1. Al₂Nb₃TiC₂ in P3m1, no. 156: optB88-vdW density of states N(E) averaged over approximately E_F ± 0.4 eV 0.372 states/eV per atom
2. Cs2CuF6 in Fm-3m: DFT-PBE (remark: doubtful) density of states N(E) averaged over approximately E_F ± 0.4 eV 0.330 states/eV per atom, spin polarization P close to the Fermi level 87.32 %
3. WNb₂CN₂ in P3m1, no. 156: DFT (LDA) density of states N(E) averaged over approximately E_F ± 0.4 eV 0.182 states/eV per atom
4. WNb₃Si₈ in Immm, no. 71: DFT-PBE density of states N(E) averaged over approximately E_F ± 0.4 eV 0.285 states/eV per atom
5. SnZr₃Hf₄ in Pmm2, no. 25, neutral vacant Zr site (Va_Zr) (site 1 of 3), supercell size: 32 atoms: DFT-PBEsol density of states N(E) averaged over approximately E_F ± 0.4 eV 1.030 states/eV per atom
6. GaB₂AsSb₂ in P3m1, no. 156, Si incorporated on the B sublattice (Si_B) (next to 3 As and 1 Sb), sublattice concentration 1/8: DFT-PBEsol density of states N(E) averaged over approximately E_F ± 0.4 eV 0.179 states/eV per atom
7. HgSiN₂ in R3m, no. 160: TPSS (remark: doubtful: the average over energy may be far from the value at the Fermi level itself, and can even change the other way) density of states N(E) averaged over approximately E_F ± 0.4 eV 0.089 states/eV per atom
8. BC8 tin: rSCAN density of states N(E) averaged over approximately E_F ± 0.4 eV 0.239 states/eV per atom